WS2, doped with 10^20.5 cm⁻³ Nb, grown at 1100 °C with anion share 0.9 by HSE06 defect energies with mass action → log₁₀(p/cm⁻³) 20.50, chemical potential excess over saturation -0.134 eV
4H-SiC:Al ([Al] = 10^17.55 cm⁻³, growth temperature 1300 °C, anion share 0.8) by VASP (PBEsol) → log₁₀(p/cm⁻³) 17.13, common logarithm of the solubility per cubic centimeter 19.62, chemical potential excess over saturation -1.05 eV
silicon (dopant: gallium, concentration: 10^19.1 atoms/cm³, growth temperature: 1200 °C) by our DFT code (r²SCAN) → log₁₀(p/cm⁻³) 19.10, chemical potential excess over saturation -0.599 eV
Zn-doped GaAs (10^16.8 cm⁻³) grown at 620 °C with an anion share of 0.8 by our DFT code (r²SCAN) → log₁₀(p/cm⁻³) 16.79, log10 of the compensating charge concentration in cm⁻³ 12.66, common logarithm of the solubility per cubic centimeter 20.33, chemical potential excess over saturation -1.20 eV
diamond (C), doped with 10^18.5 cm⁻³ B, grown at 1500 °C by VASP (PBEsol) → log₁₀(p/cm⁻³) 17.19, chemical potential excess over saturation -1.12 eV
lithium-doped CuBr containing 50 mol% CuI, with a dopant concentration of 10^16.35 cm⁻³, grown at 225 °C and anion share 0.74 by VASP (PBEsol with hybrid band edges) → log₁₀(p/cm⁻³) 17.86, acceptor binding energy 0.194 eV, log10 of the compensating charge concentration in cm⁻³ 17.89
zinc-doped GaAs containing 50 mol% GaP, with a dopant concentration of 10^18.25 cm⁻³, after growth in 10^−1 bar of hydrogen at 600 °C and anion share 0.57 followed by annealing at 550 °C by HSE (33% exact exchange) defect energies in mass action → log₁₀(p/cm⁻³) 18.12, log10 of the compensating charge concentration in cm⁻³ 13.12, common logarithm of the solubility per cubic centimeter 18.97, chemical potential excess over saturation -0.257 eV
Be-doped GaAs (10^16.5 cm⁻³) grown at 480 °C with an anion share of 0.8 by VASP (PBEsol) → log₁₀(p/cm⁻³) 16.65, common logarithm of the solubility per cubic centimeter 20.40, chemical potential excess over saturation -0.989 eV
crystal of GaSb with magnesium doping of 10^19.45 per cm³, thermally annealed at 450 °C following 700 °C growth at anion share 0.66 under hydrogen at 10^−1 bar by VASP (PBEsol) → log₁₀(p/cm⁻³) 19.60, log10 of the compensating charge concentration in cm⁻³ 14.89, common logarithm of the solubility per cubic centimeter 20.07, chemical potential excess over saturation -0.231 eV
CuI, doped with 10^15.1 cm⁻³ Li, grown at 200 °C with anion share 1 by VASP (PBEsol with hybrid band edges) → log₁₀(p/cm⁻³) 19.03, acceptor binding energy 0.150 eV, log10 of the compensating charge concentration in cm⁻³ 16.09, chemical potential excess over saturation -0.570 eV